DFT results

GAM run on Ba2UZnO6 [Fm-3m], Os substituting for U, 1 in 4 (remark: doubtful: it includes the strain energy of another functional's geometry) finished: energy of substitution = 8.67 eV
r2SCAN+rVV10 run on ScPdAg [I4mm], Pt substituting for Pd, 1 in 9 (remark: doubtful: it includes the strain energy of another functional's geometry) finished: energy of substitution = -0.56 eV
DFT-r2SCAN run on monoclinic Mg2IrZn2 [C2/c], Au_Zn, sublattice concentration 1/12 finished: energy of substitution = -0.30 eV
r2SCAN+D3(BJ) run on In2GaAl3P6 [Pm], Si substituting for In (site 2 of 2), 1 in 4 finished: energy of substitution = 1.27 eV
DFT-r2SCAN run on tetragonal copper zinc tin sulphide [P-42c], Ge_Sn, sublattice concentration 1/4 finished: energy of substitution = 0.15 eV
MACE-MPA-0+D3(BJ) (machine-learned potential) run on monoclinic Bi2Sb2SeTe5 [C2/m], Sn_Bi, sublattice concentration 1/6 finished: energy of substitution = -0.01 eV
GAM run on tetragonal MgSc2Ni [P4/mmm], Zn_Mg, sublattice concentration 1/8 (remark: doubtful: it includes the strain energy of another functional's geometry) finished: energy of substitution = -0.55 eV
DFT (LDA) run on fluorite-type PtAl2 [Fm-3m], Cd substituting for Pt, 1 in 16 (remark: doubtful: it includes the strain energy of another functional's geometry) finished: energy of substitution = 2.86 eV
vdW-DF2 run on monoclinic Ni6Cu4Sn3Bi [Cm], Ga_Sn (8-fold site), sublattice concentration 1/9 (remark: doubtful: it includes the strain energy of another functional's geometry) finished: energy of substitution = -0.70 eV
AM05 run on monoclinic Ag2HgSiSSe3 [Cm], Br_S, sublattice concentration 1/4 (remark: doubtful: it includes the strain energy of another functional's geometry) finished: energy of substitution = 0.31 eV
DFT-PBEsol run on cubic Ba2ScBiO6 [Fm-3m], Hf_Bi, sublattice concentration 1/4 finished: energy of substitution = -6.30 eV
DFT-HSE06 run on rhombohedral HfCoPtIn [R3m], Ge_In, sublattice concentration 1/8 (remark: doubtful: it includes the strain energy of another functional's geometry) finished: energy of substitution = 0.43 eV
r2SCAN+rVV10 run on GeSi5 [Pmn21], N substituting for Ge, 1 in 4 finished: energy of substitution = 1.26 eV
DFT-HSE06 run on rhombohedral Ta14AuS2 [R-3], Cl_S, sublattice concentration 1/4 finished: energy of substitution = 2.77 eV
DFT-HSE06 run on hexagonal Ni3ZnSi2 [P6/mmm], Co_Ni, sublattice concentration 1/18 (remark: doubtful: it includes the strain energy of another functional's geometry) finished: energy of substitution = 0.73 eV
BEEF-vdW run on tetragonal CuGa4Al [I4/mcm], Ge_Al, sublattice concentration 1/4 (remark: doubtful: it includes the strain energy of another functional's geometry) finished: energy of substitution = 0.52 eV